single fluorine atom on the (0001) face of rhenium by r²SCAN+rVV10 → shortest distance to an Re atom at the most stable adsorption site 2.21 Å, adatom height at the lowest-energy site, relative to the outermost atom of the clean surface 1.49 Å, atoms-in-molecules (AIM) charge at the lowest-energy site -0.70 e, magnitude of the Hirshfeld atomic spin population N↑ − N↓ of the adatom at the minimum-energy site 0.00 μ_B
amorphous ZrO2 sandwiched between TiN(001) electrodes with 5.2 additional O atoms/nm², Ti atom (bonded to 5 N at 2.00 to 2.16 Å and 1 F at 2.10 Å; bonded to the added F; in the electrode's outer plane) at F on O's site (1.9 Å into the amorphous ZrO2 from the electrode's outer plane) in a stack by r²SCAN (remark: one small model of the interface) → Bader charge on Ti in the ground state 1.97 e
gas-phase abstraction TS connecting the reactants Nb(CH3)3Cl2 + OH to the products Nb(CH2)(CH3)2Cl2 + H2O, doublet pathway by ωB97X-D3(BJ) → bond-breaking C···H distance 1.20 Å, Mayer bond index of the breaking C···H bond 0.68, d(O–H) of the forming bond 1.37 Å, MBO of the forming O–H bond 0.32
cubic boron nitride (BN) in F-43m, #216, (111) surface plane, 18.8 Å slab with stepped termination, surface cell a = 5.11 Å, b = 5.11 Å, γ = 60°, one of its two surfaces, N site at depth 0.18 Å from the outermost atom by r²SCAN (remark: may depend on the slab's thickness; the slab has begun to turn into another phase) → q_Bader -2.25 e, minimum N-B distance 1.552 Å
monoclinic hafnium oxide, yttrium on the hafnium site adjacent to a hydrogen interstitial defect, charge -1, spin 1/2, about C1 symmetry, nucleus: Hf with 7 O at 2.04 to 2.26 Å, 5.64 Å from the atom with the most spin by HSE06 (remark: this charge is never the stable one) → local spin population from Voronoi analysis 0.009 electrons, integrated d spin density inside the atomic PAW sphere 0.008 electrons
amorphous gallium zinc oxide with an atomic Ga:Zn ratio of 1:5, O atom (bonded to 1 Ga and 2 Zn; 2.88 Å from the defect) at an O vacancy holding two H (charge +2; as one H on metal and a hydroxyl; the missing O was bonded to 1 Ga and 3 Zn; nearest metals Ga at 1.7 Å, Zn at 2.1 Å, Zn at 2.1 Å, Zn at 2.3 Å and Zn at 3.4 Å) by HSE06 on r²SCAN geometries (remark: such values missed their lab check; a learned potential made the glass) → oxygen-17 quadrupolar coupling C_Q 3.89 MHz
low-cristobalite SiO2(101) (single-silanol coverage: 4.9 nm⁻²), band of the twist of CH2 bonded to two C (the higher in wavenumber of 2 such; one mode per cell) at the reacting site after the step O-H* + Ir(MeCp)(chd) → O-Ir(chd)* + MeCpH (chd = 1,3-cyclohexadiene), 1.6 nm² surface cell by r²SCAN+rVV10 (remark: such values missed their lab check in r2SCAN+rVV10; the product may have lower forms) → harmonic vibrational frequency 1259 1/cm
interfacial N in the Rh(111)/Si3N4(0001) coincidence interface (beta polymorph of Si3N4), solute coverage 1 atom per 1.56 nm², 25:3 coincidence cell, 30° rotation, Si3N4 strained 2% and 2% by RPBE (remark: the same calculation in r2SCAN missed its lab check; an idealized interface, with no sites tried inside the Si3N4; the fracture surfaces are metastable; includes a transfer of charge that parted faces wouldn't have) → Rice-Wang change in work of separation per solute atom, solute on the Si3N4 fracture surface (negative if embrittling) 0.52 eV
SiH2I2* → SiH2I* + I* on the Si-terminated tetragonal WSi2(112) surface with 9.6 CO/nm² preadsorbed, supercell area of 1.24 nm² by rev-vdW-DF2 (remark: this method missed its lab check on clean surfaces' barriers; the layer has a lower arrangement that the search missed; the barrier may be too high, as the path starts above the reactants' lowest state; the surface itself rearranges; counts from the reactant's rearranged layer; the top may be too high, as its layer is in a higher form than the reactant's; the search may have missed a lower arrangement of the layer; may include a further rebuilding of the surface; the layer is metastable; only an estimate, as no saddle converged; it binds differently on the clean surface) → transition-state energy relative to that on the clean surface, both referenced to the gas phase 1.75 eV
silicon (Si), substitutional sulfur adjacent to substitutional zinc, most favourable atomic arrangement for each defect charge by HSE06 → formation energy change ΔE_form at the VBM for defect charge +1 and a -1.5% hydrostatic change in cell volume 17 meV, formation energy change ΔE_form at the VBM for defect charge +1 and a +1.5% hydrostatic change in cell volume -22 meV, formation energy relative to the unstrained crystal at -2% biaxial strain in the (001) plane, most stable orientation, defect charge +1, Fermi energy at the valence band edge 9 meV, formation enthalpy change of the defect in charge state +1 with uniaxial loading along [110] to -1% strain, preferred orientation, Fermi energy at the valence-band edge 18 meV, formation enthalpy change of the defect in charge state +1 with uniaxial loading along [110] to +1% strain, preferred orientation, Fermi energy at the valence-band edge 2 meV
gas-phase reaction of Co(CH2CHCH2)(CO)2 with CH4 giving the oxidative-addition product CoH(CH2CHCH2)(CH3)(CO)2 by ωB97M-V//ωB97X-D3(BJ) → Eckart tunneling coefficient of the highest-lying transition state at 100 °C 1.3, Eckart tunneling coefficient of the highest-lying transition state at 200 °C 1.2, Eckart tunneling coefficient of the highest-lying transition state at 300 °C 1.1, Eckart tunneling coefficient of the highest-lying transition state at 400 °C 1.1
N_Si near the interface of 4H-SiC(11-20) capped with nitrided SiO2, 2.3 Å on the 4H-SiC side of interface 1 by TASK (remark: one site in one model; shallow levels aren't counted; includes a wider rearrangement of the stack) → trap charge state in equilibrium with E_F at E_v of 4H-SiC 1 e, q(E_F = E_C), 4H-SiC 0.00 e